DFT results

alpha-gallium(III) nitride, Fe_Ga-H_i complex, charge +1, C3v symmetry, local vibrational mode: the 3rd highest of 3, mostly of atoms other than the defect's H, in a phonon gap by r2SCAN meta-GGA (remark: its lab check passed, but had no case like this) -> harmonic frequency ω 477 cm-1, wavenumber ν̃ in the harmonic approximation for ²H on the defect's H site 468 cm-1, ν̃_harm (¹⁴N → ¹⁵N at an N 1.02 Å from the defect H) 468 cm-1
amorphous SiO2 of ordinary density, built by bond switching, one Ar atom, at one cell's bottleneck, in a ring of 12 Si and 12 O atoms, centred 2.53 Å from the nearest atom of the undisturbed glass, closest contact Ar to O 2.74 Å, at the transition state by r²SCAN+rVV10 (remark: the glass is a bond-switching model) -> Ar Bader charge 0.00 e, maximum host-atom displacement 0.22 Å, strain energy stored in the glass 0.16 eV
β-gallium(III) oxide (C2/m, monoclinic), Te_O, at the O site with 3 Ga neighbors (average distance 1.91 Å), spin moment 1 μB in the +3 charge state and 0 μB in the +2 charge state by HISS (remark: one charge is never the lowest (negative U); the host also self-traps holes; such values missed their lab check) -> photoluminescence linewidth at 0 K for recombination of a valence-band hole with the defect in charge state +2 0.47 eV
TaF3(ads) → TaF2(ads) + F(ads) on ε-TaN(10-11) (N termination) by optB88-vdW//rev-vdW-DF2 (remark: this method puts whole depositions too far uphill) -> ΔEr (each adsorbed species calculated separately) -0.49 eV
atomic I adlayer on Si-terminated Mo3Si(110), 1.35 nm² surface supercell by optB88-vdW//rev-vdW-DF2 (remark: not checked against measurements) -> adsorbate formation energy averaged over the layer, 7.4 nm⁻², with the chemical potential set by I2(g) -1.28 eV
amorphous InGaZnO4 of low density (5.53 g/cm³), In atom (bonded to 6 O at 2.11 to 2.32 Å) (the lower in coupling of 2 such), defect-free, quenched sample 5 by HSE06 on r²SCAN geometries (remark: such values missed their lab check, which had only other elements; a learned potential made the glass) -> indium-115 quadrupolar coupling C_Q -233 MHz
AlMe3 adsorbed on bare Cu2O(111), molecular adsorption, coverage 0.81 nm⁻² by r²SCAN+rVV10 (remark: at best metastable, as a reacted form is lower in r2SCAN+rVV10) -> E_def(surface) 0.69 eV, ΔE_def of the adsorbate 1.69 eV, adsorbate-surface interaction energy relative to the deformed fragments -4.80 eV, adsorption energy contribution from nonlocal vdW correlation -0.41 eV
gas-phase dissociative ionization e⁻ + SiMe2F → SiMeF⁺ + CH3 + 2 e⁻ by PBE0-D3(BJ)//ωB97X-D3(BJ) (remark: not checked against measurements) -> reaction threshold energy from thermochemistry at 0 K 11.13 eV
layered hexagonal (held flat) AlN with Y on 8.33% of the cation sites, with the dopants confined to every second basal plane, stress-free, Al44Y4N48 cell by r²SCAN+rVV10 (remark: not checked against measurements) -> relative energy with respect to the wurtzite phase 254.0 meV per formula unit
tetragonal zirconium trialuminide (I4/mmm, tetragonal), off-center F on the Al site, Wyckoff position 4e (Al), D0_23 phase by r2SCAN meta-GGA (remark: not checked against measurements) -> formation energy relative to the most stable F site in the extreme Al-rich limit, where a native defect has zero formation energy 2.41 eV, formation energy relative to the most stable F site in the extreme Zr-rich limit, where a native defect has zero formation energy 0.17 eV, formation energy relative to the most stable F site, at the midpoint of the chemical potential range 0.64 eV
gaseous N,N'-diisopropylacetamidine (HiPr-amd), C atom (bonded to 3 H and C; C-C 1.52 Å; one of 2 alike), isolated gas-phase molecule by r²SCAN ΔSCF on r²SCAN+rVV10 geometries -> C 1s photoelectron peak position on a vacuum-referenced binding-energy scale calibrated with one experimental line 289.87 eV, ΔBE(C 1s) vs. gas-phase CH4 (reference C bonded to 4 H) -0.97 eV, initial-state term of ΔEB(C 1s) relative to C attached to 4 H in CH4 gas -0.19 eV, core-hole screening part of the C 1s CLS relative to C coordinated to 4 H in an isolated CH4 molecule -0.78 eV
beta-silicon nitride, Au_Si by HSE06 hybrid DFT -> ZPL position for hole capture by a center of charge -3 3.35 eV, reorganization energy for hole capture by the q = -3 defect 1.00 eV, average phonon energy ⟨ħω⟩ for hole trapping at a defect of charge -3 64 meV, classical barrier ΔEb for non-radiative hole capture in the -3 charge state 1.38 eV, vertical emission energy for radiative hole capture by the -3 state 2.35 eV, photoluminescence linewidth at 300 K for recombination of a valence-band hole with the defect in charge state -3 0.65 eV
hexagonal zirconium diboride (P6/mmm, hexagonal), Cu interstitial migration by r2SCAN meta-GGA -> Cu magnetic moment in the lowest-energy configuration 0.0 μB, relaxation volume in the lowest-energy state 21.2 Å3, d_min(Cu-B) in the lowest-energy configuration 2.00 Å
monoclinic ZrO2 (P21/c), Ge on Zr's site next to a vacancy of Zr, in the lowest form on its migration path by DFT (PBEsol) (remark: a rival form or path lies close; not checked against measurements) -> defect relaxation volume in charge state -4 at EF = E_VBM 15.6 Å3, defect relaxation volume in charge state -4 at EF = E_CBM 11.8 Å3
electron-induced heterolytic dissociation Rh(CO)4 → Rh(CO)3⁻ + CO⁺ in the gas phase by ωB97M-V//ωB97X-D3(BJ) (remark: not checked against measurements) -> reaction threshold energy from thermochemistry at 0 K 12.89 eV
a-In–Ga–Zn–O with cation ratio In:Ga:Zn = 1:1:4, O atom (bonded to 1 In and 3 Zn; 2.87 Å from the defect) at interstitial H (charge -1; as a hydroxyl; nearest metals In at 2.5 Å, Zn at 2.7 Å, Zn at 2.7 Å, Zn at 2.7 Å and Zn at 2.7 Å) by HSE06 on r²SCAN geometries (remark: such values missed their lab check; a learned potential made the glass; metals trap two of the electrons, and in HSE06 such forms are almost never as stable as charge +1; includes a lasting rearrangement of the glass) -> ¹⁷O quadrupole coupling constant (C_Q) -3.67 MHz